amorphous Fe67B21W12 was studied in DFT-r2SCAN (remark: a learned potential made the glass), where its harmonic heat capacity (100 K) equals 0.183 J/(g K), its harmonic heat capacity (150 K) equals 0.254 J/(g K), its harmonic heat capacity (200 K) equals 0.298 J/(g K), its harmonic heat capacity (250 K) equals 0.326 J/(g K), its harmonic heat capacity (300 K) equals 0.344 J/(g K) and its harmonic heat capacity (400 K) equals 0.365 J/(g K).
Se on Ga's site in amorphous InGaZnO4 (mean over sites) was studied in DFT-HSE06 (remark: this method missed its lab check; a learned potential made the glass), where its vertical level above valence band (charge +2 to +1) equals 2.10 eV, its vertical level below conduction band (charge +2 to +1) equals 0.63 eV, its vertical level above valence band (charge 0 to +1) equals 0.93 eV and its vertical level below conduction band (charge 0 to +1) equals 1.76 eV.
Holes trapped by the film itself in a-La18.18Si18.18O63.64 (at.%) (mean over sites) was studied in DFT-HSE06 (remark: this method failed its lab check; a learned potential made the glass), where its effective correlation energy U (charge +1) equals -0.77 eV.
amorphous Fe73Nb14Ta13 was studied in DFT-r2SCAN (remark: a learned potential made the glass; some cells are partly ordered), where its density equals 9.50 g/cm³.